Simulation summary

Ba₂CuF₆ (space group Cmce, No. 64) | r2SCAN+rVV10 | mass per unit volume 5.68 g/cm^3 | ΔE vs. competing phases -20 meV per atom | cohesive energy per atom 5.02 eV per atom
cubic strontium zirconium trioxide (space group Pm-3m, No. 221) | r²SCAN | mass per unit volume 5.29 g/cm^3 | ΔE vs. competing phases 40 meV per atom [experiment: density 5.48 g/cm³ (cubic perovskite, pycnometry)]
Ti₄TaTc₄ (space group I4mm, No. 107) | LDA | mass per unit volume 9.74 g/cm^3 | DOS at the Fermi level 0.85 per eV per atom
GaTaF₆ (space group R-3, No. 148) | r²SCAN | mass per unit volume 4.27 g/cm^3 | ΔE vs. competing phases 42 meV per atom | cohesive energy per atom 5.05 eV per atom
CsKAu₂S₄ (space group P4/m, No. 83) | r²SCAN | mass per unit volume 5.30 g/cm^3 | ΔE vs. competing phases 7 meV per atom | cohesive energy per atom 3.23 eV per atom
BeTa₄N₅ (space group R3m, No. 160) | r²SCAN | mass per unit volume 13.02 g/cm^3 | ΔE vs. competing phases 78 meV per atom | cohesive energy per atom 7.20 eV per atom | DOS at the Fermi level 0.24 per eV per atom
K₂MnCl₅ (space group P4/mmm, No. 123) | r2SCAN+U+rVV10 | mass per unit volume 2.30 g/cm^3 | ΔE vs. competing phases 33 meV per atom
SrLu2O4 (space group Cmcm) | PBE | mass per unit volume 8.24 g/cm^3 | ΔE vs. competing phases 27 meV per atom | cohesive energy per atom 6.48 eV per atom
HoAl4 (space group Imma) | PBE | mass per unit volume 4.79 g/cm^3 | ΔE vs. competing phases 10 meV per atom | DOS at the Fermi level 0.29 per eV per atom
Ba₂SrSnN (space group Cmcm, No. 63) | r2SCAN+rVV10 | mass per unit volume 5.09 g/cm^3 | cohesive energy per atom 3.71 eV per atom | DOS at the Fermi level 0.533 per eV per atom
PbHfF₇ (space group Pm, No. 6) | PBE | mass per unit volume 5.55 g/cm^3 | ΔE vs. competing phases 31 meV per atom | cohesive energy per atom 4.91 eV per atom
ScAgSn (space group P-62m, No. 189) | r²SCAN | mass per unit volume 7.05 g/cm^3 | ΔE vs. competing phases 8 meV per atom | cohesive energy per atom 3.88 eV per atom | DOS at the Fermi level 0.18 per eV per atom